Q: What does r2SCAN+rVV10//rev-vdW-DF2 give for CHOH* → CH* + OH* on Si-terminated Mo3Si(110) (remark: not checked against measurements)?
A: The energy of reaction with all species adsorbed separately is -0.97 eV.

Task: estimate the RPBE//rev-vdW-DF2 result for the bond-breaking step that turns adsorbed CH3NH into adsorbed CH2NH plus hydrogen adatom on Co/Si-terminated CoSi(100) (remark: not checked against measurements).
Answer: energy of reaction with all species adsorbed separately 0.48 eV

Q: What does HSE06-D3(BJ)//r2SCAN+rVV10 give for the reaction CH3* + H* → CH4(g) (recombinative desorption) at two top atoms that surface each other across a trough (Si-CH3 and Ge-H) on otherwise H-terminated Si(110) (1.25 nm² surface cell) (remark: not checked against measurements)?
A: The ΔE_rxn (to separated products) is 1.75 eV, the reaction energy (to the adsorbed products, before desorption) is 1.62 eV and the ΔE for desorption of the volatile product is 0.13 eV.

Task: estimate the optB88-vdW//rev-vdW-DF2 result for the reaction Ti(CH3)2Cp2* → Ti(CH3)2(Cp)* + (Cp)* on Si-terminated C54-TiSi2(111) (remark: this method puts whole depositions too far uphill; the surface itself rearranges).
Answer: energy of reaction with all species adsorbed separately -0.05 eV

Task: estimate the r2SCAN+rVV10//rev-vdW-DF2 result for the reaction AlH2(Cp)* → AlH2* + (Cp)* on Al/Ni-terminated NiAl(110) (remark: this method puts whole depositions too far uphill).
Answer: energy of reaction with all species adsorbed separately 0.20 eV

Task: estimate the r2SCAN+rVV10//rev-vdW-DF2 result for the reaction IrF2* → IrF* + F* on Ir(111) (remark: this method puts whole depositions too far uphill).
Answer: energy of reaction with all species adsorbed separately -0.38 eV

Q: What does r2SCAN+rVV10 give for the reaction Hf-O + HF → Hf-F + H-O of one molecule with one Hf-O bond in glassy HfAl2O5 (at one representative 2.23 Å Hf–O bond, attacked Hf coordinated by 5 O, leaving O by 1 Al and 2 Hf at 100° and 140° to that bond) (remark: this method missed its lab check on reaction energies; a learned potential made the glass; other bonds change too; the search is unsure in glasses with a metal; the molecule falls apart with no barrier)?
A: The energy of reaction from the separated gas molecule and glass, negative when energetically favored is 0.12 eV.

Task: estimate the rev-vdW-DF2 result for the bond-breaking step that turns adsorbed Al(C2H5)2Cl into adsorbed Al(C2H5)2 plus chlorine adatom on Al/Co-terminated CoAl(110) (remark: this method puts whole depositions too far uphill).
Answer: energy of reaction with all species adsorbed separately -0.32 eV